First-principles data

r2SCAN+rVV10 run on β-Si3N4(0001) (6.0 NH2/nm², 6.0 NH/nm²), Hf atom (in Cl2H2HfN; bonded to N and 2 Cl, and to 4 N of the surface) of the adsorbed product of the step N-HfCl3* + NH3 → N-HfCl2(NH2)* + HCl (earlier: HfCl4 binds at N-H and loses Cl as HCl), surface coverage 0.67 nm⁻² (remark: the product may have lower forms) finished: bond length Hf-N = 2.11 Å, shortest bond length Hf-Cl = 2.50 Å, longest bond length Hf-Cl = 2.54 Å, shortest bond length Hf-N (to the surface) = 2.11 Å, longest bond length Hf-N (to the surface) = 2.55 Å, height above the adsorbate-free surface's top heavy atom = 0.6 Å
r2SCAN+rVV10 run on amorphous SiO2 surface with OH at an areal density of 4.1 nm⁻², Hf atom (in C6H16HfN2; bonded to 2 N, and to 2 O of the surface) of the adsorbed product of the step O-H* + O-Hf(NEtMe)3* → (O)2Hf(NEtMe)2* + HNEtMe (earlier: Hf(NEtMe)4 binds at O-H and loses NEtMe as HNEtMe), surface coverage 0.69 nm⁻² (remark: one small patch, and a learned potential made the glass; the surface is metastable, as it has a lower form; the product may have lower forms) finished: bond length Hf-N = 1.99 Å, shortest bond length Hf-O (to the surface) = 2.01 Å, longest bond length Hf-O (to the surface) = 2.03 Å, height above the adsorbate-free surface's top heavy atom = 0.0 Å